DFT results

Zr3PdZn8 (Cm), V_Zr× (next to 3 Pd, 12 Zn and 1 Zr), 36-atom cell, μ_i = μ_i(pure element) / r2SCAN+SOC (remark: doubtful: it includes the strain energy of another functional's geometry) / formation energy 2.46 eV
In4Bi3 (R-3), neutral Bi-on-In antisite (site 1 of 3), 28-atom cell, In-rich / HSE06 (remark: doubtful: it includes the strain energy of another functional's geometry) / formation energy 0.25 eV
GeSi13 (Cm), Ge_i×, Ge-rich limit, 28-atom supercell / PBEsol / formation energy 3.32 eV
ZrNb2MoS8 (P3m1), Mo_Nb× (site 2 of 2), 36-atom cell, μ_i = μ_i(pure element) / rVV10 / formation energy 0.77 eV
In2B2PAs3 (Cm), As_B× (site 1 of 2), 32-atom cell, μ_i = μ_i(pure element) / HSE06 (remark: doubtful: it includes the strain energy of another functional's geometry) / formation energy 0.51 eV
TiMo2SiC4 (P3m1), V_C× (next to 1 Mo and 3 Ti), 32-atom cell, μ_i = μ_i(pure element) / PBEsol (remark: doubtful: the cell, or its vacuum, may be too small for this result) / formation energy 0.89 eV
GaAl3P3As (Amm2), P_Al× (next to 1 As and 3 P), 32-atom cell, μ_i = μ_i(pure element) / PBEsol / formation energy 2.80 eV
Fe6Ga2Al (C2/m), Al_Ga×, 27-atom cell, μ_i = μ_i(pure element) / r²SCAN / formation energy -0.27 eV
TaCuGaAl (Pmmm), neutral Ga-on-Cu antisite, 32-atom cell, from the pure elements / HSE06 (remark: doubtful: it includes the strain energy of another functional's geometry) / formation energy 0.37 eV
Ca2RhGeSn (C2/m), V_Ge×, 30-atom cell, μ_i = μ_i(pure element) / HSE06 (remark: doubtful: it includes the strain energy of another functional's geometry) / formation energy 2.47 eV
SnGeSi (I-4m2), neutral Ge vacancy, 30-atom cell, from the pure elements / LDA (remark: doubtful: it includes the strain energy of another functional's geometry) / formation energy 2.74 eV
NaAg3S2 (Fd-3m), V_Ag×, 24-atom cell, μ_i = μ_i(pure element) / HSE06 (remark: doubtful: it includes the strain energy of another functional's geometry) / formation energy 1.26 eV
BaLaO (P4/nmm), V_O×, 24-atom cell, μ_i = μ_i(pure element) / PBEsol (remark: doubtful: it relaxed to a cell whose proportions differ from the given one's by over 8%) / formation energy 6.10 eV
Sc5Co2Au (Fmmm), Co_Au×, 32-atom cell, μ_i = μ_i(pure element) / PET-OMat-S (machine-learned potential) / formation energy 1.40 eV
Ti3GeO8 (P2), V_O× (site 3 of 4), 24-atom cell, μ_i = μ_i(pure element) / r2SCAN+D3(BJ)-ATM (remark: doubtful: it includes the strain energy of another functional's geometry) / formation energy 4.34 eV
titanium monotelluride (P4/nmm), C_i×, Ti-rich limit, 32-atom supercell / BEEF-vdW (remark: doubtful: it includes the strain energy of another functional's geometry) / formation energy 1.85 eV